1. single N-for-O substitution in an amorphous oxide with cation composition In:Ga:Zn = 4:2:3, O site with Zn–O = 1.94 Å and In–O = 2.12, 2.24, 2.28 Å before defect formation, EF = E_CBM, chemical potentials from ½N2 and ½O2: HSE06 (remark: a learned potential made the glass; not checked against measurements, and a related check on crystals missed; one site in one model) formation energy at charge +1 5.45 eV, formation energy at charge -1 3.85 eV
2. adsorbed BHN(C(CH3)(NCH3))(CH3) on the (0001) surface of ruthenium: rev-vdW-DF2 (remark: this method missed its lab check) formation energy (gas-phase reference states: BH3, NH3, CH4, H2) 0.11 eV
3. Ti(cyclo[CCHCHCHCH]) adsorbed on Si/Ti-terminated C54-TiSi2(131) (axes a < b < c): rev-vdW-DF2 (remark: this method missed its lab check) ΔEf (vs. Ti(s), CH4(g), H2(g)) 4.01 eV
4. Rh(C2H4)2Cp adsorbed on Rh(111): RPBE//rev-vdW-DF2 (remark: the same calculation in rev-vdW-DF2 missed its lab check) formation energy (against Rh(C2H4)2Cp(g)) 0.27 eV, ΔEf (vs. Rh(s), CH4(g), H2(g)) 11.62 eV
5. Ni(CH2CHCH2)Cp adsorbed on Ni/Si-terminated NiSi(111) precovered with 2.6 Si per nm², 1.16 nm² surface supercell: RPBE//rev-vdW-DF2 (remark: the same calculation in rev-vdW-DF2 missed its lab check on clean surfaces) formation energy (against Ni(CH2CHCH2)Cp(g)) -0.44 eV, change in adsorbate binding energy from the clean surface (positive = weakened, negative = strengthened) 0.13 eV
6. IrO(MeCp) adsorbed on Ir(111): RPBE//rev-vdW-DF2 (remark: the same calculation in rev-vdW-DF2 missed its lab check) formation energy relative to Ir(s), CH4(g), H2O(g) and H2(g) 8.32 eV
7. Cl on O's site in amorphous InGaZnO4 (cooled at 3 K/ps), at an O site originally bonded to Ga at 1.84 Å, In at 2.06 Å, In at 2.12 Å, Fermi level at the conduction band minimum, against ½Cl2 and ½O2: HSE06 (relaxed in HSE06) (remark: a learned potential made the glass; not checked against measurements; one site in one model; the ion has left its site, so it's more like an interstitial near a neutral vacancy; includes a lasting rearrangement of the glass) formation energy at charge -1 3.71 eV
8. SiClF adsorbed on Mo/Si-terminated tetragonal MoSi2(110): rev-vdW-DF2 (remark: this method missed its lab check) formation energy (gas-phase reference states: HF, SiH4, HCl, H2) -2.88 eV
9. single N-for-O substitution in an amorphous oxide with cation composition In:Ga:Zn = 2:1:3, at an O site originally bonded to Ga at 1.86 Å, Zn at 1.95 Å, Ga at 1.95 Å, Fermi level at the conduction band minimum, against ½N2 and ½O2: HISS (remark: a learned potential made the glass; not checked against measurements, and a related check on crystals missed; one site in one model) formation energy at charge +1 5.49 eV, formation energy at charge -1 3.39 eV
10. Ni(Me-amd) adsorbed on Al/Ni-terminated NiAl(110) precovered with 5.3 Al(CH3) per nm², 0.94 nm² cell, Me-amd: N,N'-dimethylacetamidinate: RPBE//rev-vdW-DF2 (remark: the same calculation in rev-vdW-DF2 missed its lab check on clean surfaces; an adsorbed state may be short-lived) formation energy relative to Ni(s), CH4(g), NH3(g) and H2(g) 7.26 eV, change in adsorbate binding energy from the clean surface (positive = weakened, negative = strengthened) 1.72 eV
11. single N-for-O substitution in an amorphous oxide with cation composition In:Ga:Zn = 5:1:6, original site bonds O–Ga 1.83 Å, O–Zn 1.90 Å, O–In 2.20 Å, EF = E_CBM, chemical potentials from ½N2 and ½O2: HSE06 (remark: a learned potential made the glass; not checked against measurements, and a related check on crystals missed; a single hole may be bound too weakly; one site in one model) formation energy at charge 0 4.35 eV
12. AlH(CH3) adsorbed on Al-terminated RuAl(100) precovered with 22.3 Ru per nm², 1.07 nm² surface supercell: RPBE//rev-vdW-DF2 (remark: the same calculation in rev-vdW-DF2 missed its lab check on clean surfaces; a bond is so stretched that an adsorbate may be little more than its pieces; the program warned about an electronic state; the layer is metastable) reaction energy for formation from Al(s) and CH4(g) -1.77 eV, change in adsorbate binding energy from the clean surface (positive = weakened, negative = strengthened) -2.31 eV
13. O at an interstitial site in amorphous In-Ga-Zn oxide (In:Ga:Zn = 2:3:1 at. ratio), site hosting a peroxo group at defect charge 0, one O neighboring Ga at 1.97 Å and In at 2.33 and 2.58 Å, its partner In at 2.29 and 2.43 Å, Fermi level at the bottom of the conduction band, with respect to 1/2 O2: r2SCAN (remark: a learned potential made the glass; not checked against measurements, and a related check on crystals missed; a single hole may be bound too weakly; one site in one model) formation energy at charge -1 -0.21 eV
14. Mo(N(CH3)2)3N adsorbed on Mo/N-terminated β-Mo2N(001): optB88-vdW//rev-vdW-DF2 (remark: the same calculation in rev-vdW-DF2 missed its lab check) formation energy relative to Mo(s), CH4(g), NH3(g) and H2(g) 2.05 eV
15. CHNH* on the Si-terminated RhSi(011) surface (MnP structure type, axes b < a < c): optB88-vdW//rev-vdW-DF2 (remark: the same calculation in rev-vdW-DF2 missed its lab check) formation energy w.r.t. CH4(g) + NH3(g) + H2(g) 1.26 eV
16. interstitial H near the interface of pseudomorphic Al0.25Ga0.75N on GaN(0001), 5.0 Å into the Al0.25Ga0.75N from interface 1, the Ga face, (0001), of GaN against Al0.25Ga0.75N, bonded to 1 N at charge +1, bonded to 1 Al + 2 Ga at charge -1, Fermi level at the VBM of GaN, against H2 molecules: HISS (remark: one site in one model; not checked against measurements) formation energy of the defect with charge q = +1 -1.04 eV, formation energy of the defect with charge q = 0 3.11 eV, formation energy of the defect with charge q = -1 5.46 eV
17. O vacancy defect near the interface of an amorphous Al2O3 film with a β-Ga2O3(-201) substrate, 4.4 Å into the amorphous Al2O3 from interface 2, at a site bonded to 3 Al, Fermi level at the VBM of β-Ga2O3, against O2 molecules: HSE06 (remark: one site in one model; a nearby site is lower; a lower state of another sort isn't counted; a lower structure may be missing; not checked against measurements) formation energy of the defect with charge q = +2 -2.07 eV
18. CCHO adsorbed on Mo(111): optB88-vdW//rev-vdW-DF2 (remark: the same calculation in rev-vdW-DF2 missed its lab check) formation energy w.r.t. CH4(g) + H2O(g) + H2(g) 1.01 eV
19. WI2 on the (110) surface of tungsten: rev-vdW-DF2 (remark: this method missed its lab check; a bond is so stretched that an adsorbate may be little more than its pieces; some starts fell apart, so it may be short-lived) ΔEf (vs. W(s), HI(g), H2(g)) -3.44 eV
20. V_O near the a-HfO2/a-InGa3Zn2O8 interface, 1.4 Å deep in a-InGa3Zn2O8 from interface 1, bonded to 2 Ga and 1 Hf, for EF at the valence band edge of a-InGa3Zn2O8 and O2 molecules as the reservoir: HSE06 (remark: one site in one model; includes a wider rearrangement of the stack; not converged with the cell's size; a lower structure may be missing; not checked against measurements) formation energy of the defect with charge q = +2 -3.77 eV
21. Cl at an interstitial site in amorphous In-Ga-Zn oxide (In:Ga:Zn = 1:3:6 at. ratio), where at net charge -1 it sits as a chloride ion forming 2.41 Å, 2.41 Å and 2.48 Å Cl–Zn bonds, electron chemical potential at the CBM, referred to (1/2)Cl2: HSE06 (relaxed in HSE06) (remark: a learned potential made the glass; not checked against measurements; one site in one model; includes a lasting rearrangement of the glass) formation energy at charge -1 -1.31 eV
22. Al(C2H5)2Cp adsorbed on Al/Rh-terminated RhAl(110): RPBE//rev-vdW-DF2 (remark: the same calculation in rev-vdW-DF2 missed its lab check) formation energy (against Al(C2H5)2Cp(g)) -0.46 eV, ΔEf (vs. Al(s), CH4(g), H2(g)) 9.28 eV
23. CH3C(N)N on the (0001) surface of cobalt: r2SCAN+rVV10//rev-vdW-DF2 (remark: the same calculation in rev-vdW-DF2 missed its lab check) formation energy w.r.t. CH4(g) + NH3(g) + H2(g) 2.71 eV
24. interstitial O in amorphous In-Ga-Zn oxide (In:Ga:Zn = 2:1:1), at a site where it rests at charge 0 as a peroxide ion, with O bonded to In at 2.25 Å, In at 2.27 Å, In at 2.28 Å, and O bonded to In at 2.15 Å, In at 2.59 Å, Fermi level at the conduction band minimum, against ½O2: HSE06 (remark: a learned potential made the glass; not checked against measurements, and a related check on crystals missed; a single hole may be bound too weakly; one site in one model; a lower form of another sort isn't counted) formation energy at charge -1 0.13 eV